{"compound": "orthorhombic Ti-Ni-Ir compound Ti2NiIr", "space_group": "#69", "method": "r²SCAN", "nearest neighbours (Ti–Ni) [Å]": 2.46, "nearest neighbours (Ti–Ir) [Å]": 2.62}
{"compound": "tetragonal cesium gold selenide Cs4AuSe", "space_group": "#141", "method": "r²SCAN", "states at the Fermi level [per eV per atom]": 0.48}
{"compound": "tetragonal Y-Ag-Zn-Al compound Y2Ag3ZnAl4", "space_group": "#115", "method": "r²SCAN", "electrons per atom (filled shells, Y 4d)": 2.1, "band centre from the Fermi level (filled shells, Y 4d) [eV]": -1.95, "electrons per atom (filled shells, Ag 4d)": 9.7, "band centre from the Fermi level (filled shells, Ag 4d) [eV]": -5.81, "electrons per atom (filled shells, Zn 3d)": 9.9, "band centre from the Fermi level (filled shells, Zn 3d) [eV]": -7.54}
{"compound": "tetragonal rubidium copper carbide RbCuC2", "space_group": "#131", "method": "r²SCAN", "theoretical least direct gap [eV]": 2.02}
{"compound": "rhombohedral CrMn2O24P6Ti3", "space_group": "#146", "method": "r2SCAN+U", "formation energy [eV/atom]": -2.70}
{"compound": "monoclinic cesium vanadium fluoride CsVF4", "space_group": "#13", "method": "r2SCAN+U", "mean Bader basin volume (Cs) [Å³]": 32.5, "mean Bader basin volume (V) [Å³]": 7.9, "mean Bader basin volume (F) [Å³]": 14.7}
{"compound": "tetragonal Ti-Mn-Pd compound Ti2MnPd9", "space_group": "#123", "method": "r²SCAN", "resistivity times mean free path along worst axis [×10⁻¹⁶ Ω m²]": 28.5, "spin polarisation of current [%]": 12}
{"compound": "trigonal thallium silver zirconium chloride TlAgZrCl6", "space_group": "#163", "method": "HSE", "theoretical band gap [eV]": 3.41}
{"compound": "orthorhombic SSb2Y3", "space_group": "#71", "method": "r2SCAN+rVV10", "states at the Fermi level [per eV per atom]": 0.29}
{"compound": "Sr5Al2Sn7", "space_group": "C2/m", "method": "r²SCAN", "volume [Å³/atom]": 31.3}
{"compound": "tetragonal potassium thallium indium chloride KTlIn2Cl8", "space_group": "#82", "method": "r2SCAN+rVV10", "electrons per atom (filled shells, K 3p)": 6.0, "band centre from the valence band top (filled shells, K 3p) [eV]": -11.47, "electrons per atom (filled shells, Tl 6s)": 2.0, "band centre from the valence band top (filled shells, Tl 6s) [eV]": -2.29, "electrons per atom (filled shells, Tl 6p)": 0.7, "electrons per atom (filled shells, In 5s)": 0.8}
{"compound": "monoclinic Sr-Pt-In compound Sr3PtIn", "space_group": "#12", "method": "r²SCAN", "bulk modulus [GPa]": 28}
{"compound": "rhombohedral Sc-Pd-Au-Ga compound Sc4PdAu2Ga", "space_group": "#166", "method": "r²SCAN", "shear modulus [GPa]": 40.0, "Young's modulus [GPa]": 107, "Poisson ratio": 0.34, "density [g/cm³]": 8.24, "hydrostatic bulk modulus [GPa]": 109, "universal anisotropy index": 0.70}
{"compound": "Co4Ga3Sn", "space_group": "R-3m", "method": "r²SCAN", "electrons per atom (filled shells, Co 3d)": 8.0, "band centre from the Fermi level (filled shells, Co 3d) [eV]": -1.88, "electrons per atom (filled shells, Ga 4s)": 1.1, "band centre from the Fermi level (filled shells, Ga 4s) [eV]": -7.73, "electrons per atom (filled shells, Ga 4p)": 2.4, "band centre from the Fermi level (filled shells, Ga 4p) [eV]": -4.64}
{"compound": "rhombohedral As2Ba3S8", "space_group": "#166", "method": "r2SCAN+rVV10", "field gradient Vzz (As) [×10²¹ V/m²]": -0.47, "field gradient's asymmetry (As)": 0.00, "quadrupole coupling size (As) [MHz]": 3.56, "highest NQR line (As) [MHz]": 1.78}
{"compound": "monoclinic GeO6Rb4Si", "space_group": "#8", "method": "HSE", "theoretical least direct gap [eV]": 5.21, "theoretical band gap with spin-orbit coupling [eV]": 5.14}